Calculated properties

compound, space group, method, remark, result
C18H20, "P-1, No. 2", r2SCAN+rVV10, -, mean Bader basin volume (C) 10.1 Å³; mean Bader basin volume (H) 7.0 Å³
Tl2Ni(SeO3)2, "C2/m, No. 12", r2SCAN+U+rVV10, -, magnetic moment 0.0 μB/atom
La6As3PS2, "C2/m, No. 12", r2SCAN+rVV10, -, mean Bader charge (La) 1.66 e; mean Bader charge (As) -1.73 e; mean Bader charge (P) -1.80 e; mean Bader charge (S) -1.47 e
iron nickel phosphide (FeNiP), "I-4m2, No. 119", r²SCAN, -, absorption of a small sphere in water (400 to 700 nm) 16 μm²/μm³; absorption of a small sphere in water (700 to 1350 nm) 4.4 μm²/μm³
C9H9F3N2O3S, "P2_1, No. 4", r2SCAN+rVV10, -, volume 10 Å³/atom
ScRuSi2, Pnma, r²SCAN, -, states at the Fermi level per eV per atom of its element (Sc 3d) 0.65; states at the Fermi level per eV per atom of its element (Ru 4d) 0.78; states at the Fermi level per eV per atom of its element (Si 3p) 0.22
Y5GeP4, I4/m, r²SCAN, -, mean Bader basin volume (Y) 15.3 Å³; mean Bader basin volume (Ge) 32.8 Å³; mean Bader basin volume (P) 31.0 Å³
potassium plutonium zirconium telluride (K4Pu3ZrTe8), "R-3m, No. 166", r2SCAN+rVV10, -, nearest neighbours (Zr–Te) 2.97 Å; nearest neighbours (Pu–Te) 3.15 Å; nearest neighbours (K–Te) 3.45 Å
lithium neptunium selenide (LiNpSe2), "R-3m, No. 166", HSE06, -, calculated band gap 1.1 eV
BaCu5In2 intermetallic, "Immm, No. 71", r²SCAN, -, nearest neighbours (Cu–Cu) 2.34 Å; nearest neighbours (Cu–In) 2.64 Å; nearest neighbours (Ba–Cu) 3.29 Å
KRaAmWO6, F-43m, HSE06, -, calculated band gap 2.2 eV
Sb2TeS2, R-3m, HSE06, -, calculated band gap 1.2 eV
BiTeO4, "C2, No. 5", r²SCAN, -, "electrons per atom (filled shells, Te 5p) 1.6; band centre from the valence band top (filled shells, Te 5p) -4.80 eV; electrons per atom (filled shells, O 2p) 5.0; band centre from the valence band top (filled shells, O 2p) -2.60 eV"
HfRh4In3 intermetallic, "I4/mmm, No. 139", r²SCAN, -, reflectance (450 nm) 47 %; reflectance (550 nm) 50 %; reflectance (633 nm) 52 %; reflectance (650 nm) 52 %
sodium thallium uranium sulfide (NaTl3U2S6), "C2/m, No. 12", r2SCAN+rVV10, -, calculated whole band gap of the insulating spin 2.00 eV
Hf3Sn intermetallic, "Pm-3m, No. 221", r²SCAN, -, permittivity at 633 nm (ε1) -8.7; permittivity at 633 nm (ε2) 16
Sc2Ti2Sb2N, I4/mmm, r²SCAN, -, nearest neighbours (Ti–N) 2.09 Å; nearest neighbours (Sc–N) 2.31 Å; nearest neighbours (Ti–Sb) 2.96 Å
CaBi2O4, Pnma, r²SCAN, -, volume 16 Å³/atom
Pm6ZnSi2S14, "P3, No. 143", r²SCAN, -, mean Bader basin volume (Pm) 18.1 Å³; mean Bader basin volume (Zn) 11.3 Å³; mean Bader basin volume (Si) 5.3 Å³; mean Bader basin volume (S) 26.8 Å³
scandium tin sulfide (Sc2SnS), "R-3m, No. 166", r²SCAN, -, states at the Fermi level 0.60 per eV per atom
La2PdPt3Sn2, P3m1, r²SCAN, -, colour CIELAB (L*) 67; colour CIELAB (a*) 3; colour CIELAB (b*) -2; colour CIELAB (C*) 4
SrLa2Sn9 intermetallic, "P4/mmm, No. 123", r²SCAN, -, unscreened plasma energy of free electrons 6.18 eV; least unscreened plasma energy over polarisations 6.11 eV; lowest plasmon 13.27 eV; plasmonic quality −ε1/ε2 at 633 nm 1.1; sunlight absorbed by an opaque piece 23 %; daylight through a 10 nm film 21 %
cesium rubidium tin sulfide (CsRbSnS3), "C2/m, No. 12", r2SCAN+rVV10, -, electron effective mass 0.61 m_e
Pd2ZrSn, Fm-3m, r²SCAN, elastically unstable, elastic constant (C11) 153 GPa; elastic constant (C12) 158 GPa; elastic constant (C44) 67.4 GPa